{"compound": "free-standing (101) slab of tetragonal (P42/nmc) ZrO2 with 6 cation layers", "system": "indexed on a 3.6 × 3.6 × 5.2 Å cell, clean, co-doped with 1 La for Zr and 1 F for O per 45 Å² cell in the outermost cation layer", "method": "r²SCAN+rVV10", "remark": "not checked against measurements", "⟨ECoN⟩ of La": 6.9, "mean distance from La to its bonded neighbours [Å]": 2.466, "average Bader charge of La [e]": 2.20, "mean number of cations bound to F": 2, "mean distance from F to its bonded neighbours [Å]": 2.250, "average Bader charge of F [e]": -0.81}
{"compound": "wurtzite GaN", "space_group": "P6_3mc", "system": "scandium–calcium defect pair (Sc(Ga)–Ca(Ga)), charge 0, spin 1/2, about C1 symmetry, nucleus: Ga with 4 N at 1.92 to 1.99 Å, 1.99 Å from the atom with the most spin", "method": "r²SCAN on HSE06 geometries", "nuclear quadrupole coupling constant (NQCC) of gallium-69 [MHz]": 22.7, "net unpaired spin inside the atomic Voronoi polyhedron [electrons]": -0.006}
{"compound": "monoclinic HfO2", "space_group": "P21/c", "system": "La on Hf's site next to a vacancy of O, in its lowest form at each charge", "method": "r2SCAN", "remark": "the supercell may bias an open shell's anisotropy; not checked against measurements", "dE_f/dε for biaxial strain in the (001) plane, tension positive, q = 0 [meV/%]": -151, "formation energy change per unit tensile strain under [100] uniaxial stress, defect charge 0 [meV/%]": -42}
{"compound": "a-In–Ga–Zn–O with cation ratio In:Ga:Zn = 3:2:1", "system": "O atom (bonded to 1 In and 2 Ga; 2.98 Å from the defect) at interstitial H (charge -1; as a hydroxyl; nearest metals Ga at 2.6 Å, In at 2.7 Å, In at 2.8 Å, In at 3.0 Å and In at 3.4 Å)", "method": "HSE06 on r²SCAN geometries", "remark": "such values missed their lab check; a learned potential made the glass; it may ionize in a larger cell; metals trap two of the electrons, and in HSE06 such forms are almost never as stable as charge +1; the sign means little, as η is near 1", "¹⁷O quadrupolar coupling constant C_Q [MHz]": 4.16}
{"compound": "MgO", "space_group": "Fm-3m", "system": "zirconium substitutional on magnesium, charge 0, spin 1, about D4h symmetry, nucleus: O with 5 Mg at 1.98 to 2.12 Å and 1 Zr at 2.28 Å, 2.28 Å from the atom with the most spin, mean of 2 alike", "method": "r²SCAN on HSE06 geometries", "remark": "in a test radical the isotropic part was over 25% off the all-electron value", "¹⁷O hyperfine coupling (Axx + Ayy + Azz)/3 [MHz]": -5.40, "¹⁷O anisotropic HFCC A_aniso (A∥ = A_iso + 2A_aniso) [MHz]": 3.07}
{"compound": "an O vacancy with 2 N in place of 2 O beside it near the interface of amorphous Al2O3 on β-Ga2O3(-201)", "system": "1.1 Å into the amorphous Al2O3 from interface 1", "method": "r2SCAN", "remark": "one site in one model; one charge is only metastable; the same calculation in HSE06 missed its lab check", "(-1/-2) charge-state transition level above the valence-band edge of β-Ga2O3 [eV]": 3.86}
{"compound": "GaF3(01-12) plus one GaF3 unit", "system": "reaction Ga* + TMEDA(g) → Ga(TMEDA)* (TMEDA = tetramethylethylenediamine) at the added Ga atom (originally bonded to 6 F), 2.01 nm² surface cell", "method": "r²SCAN+rVV10", "remark": "not checked against measurements", "ΔE_uptake of the ligand [eV]": -3.19}
{"compound": "β-Si3N4", "system": "hydrogen–oxygen defect pair (H(i)–O(N)), N site, CN = 3 (Si), d_avg = 1.74 Å, M = 0 μB (q = -2), 1 μB (q = -3), metastable at q = -2", "method": "HISS", "remark": "it has rearranged away from the named sites; one charge is never the lowest (negative U); the pair isn't bound at some charges; such values missed their lab check", "full width at half maximum of the emission band at 0 K for hole capture at charge -3 [eV]": 0.60}
{"compound": "formation of AlH(CH2)(CH3) and CHF3 from AlH(CH3)2 and CF3 via gas-phase abstraction", "method": "ωB97M-V//ωB97X-D3(BJ)", "Eckart tunnelling factor κ at 100 °C for the highest TS": 5.3, "Eckart tunnelling factor κ at 200 °C for the highest TS": 2.8, "Eckart tunnelling factor κ at 300 °C for the highest TS": 2, "Eckart tunnelling factor κ at 400 °C for the highest TS": 1.7}
{"compound": "the reaction Mo(Cp)* → Mo(cyclo[CCHCHCHCH])* + H* on Mo/Si-terminated tetragonal MoSi2(110)", "method": "r²SCAN+rVV10//rev-vdW-DF2", "remark": "the same calculation in rev-vdW-DF2 missed its lab check", "reaction barrier measured from the adsorbed reactant [eV]": 0.84}
{"compound": "a-InGaZnO4", "system": "reaction Ga-O + NH3 → Ga-NH2 + H-O of one molecule with one Ga-O bond, for one 2 Å Ga–O bond chosen for a low-energy transition state, attacked Ga bonded to 5 O, leaving O bonded to 2 Ga and 2 In at 93°, 100° and 121° to that bond", "method": "transition-state theory on r²SCAN+rVV10", "remark": "not checked against measurements; a learned potential made the glass; other bonds change too; includes the molecule's move from another atom, where it may react more easily; rough, as the saddle's unstable mode wasn't resolved; the attacked bond doesn't fully break; no tunnelling or back reaction", "log₁₀ A (pre-exponential factor A in s⁻¹, with zero-point correction, 25 °C)": 13.8, "log₁₀ A (pre-exponential factor A in s⁻¹, with zero-point correction, 400 °C)": 13.3, "log₁₀ A (pre-exponential factor A in s⁻¹, with zero-point correction, 900 °C)": 13.2}
{"compound": "amorphous InGaO_x (In/Ga = 1/2)", "system": "O atom (bonded to 1 In and 2 Ga; 3.17 Å from the defect) at interstitial H (charge -1; as a hydroxyl; nearest metals Ga at 2.5 Å, Ga at 2.6 Å, In at 2.6 Å, Ga at 2.8 Å and In at 2.8 Å)", "method": "HSE06 on r²SCAN geometries", "remark": "such values missed their lab check; a learned potential made the glass; metals trap two of the electrons, and in HSE06 such forms are almost never as stable as charge +1; includes a lasting rearrangement of the glass", "¹⁷O quadrupolar coupling constant C_Q [MHz]": 5.68}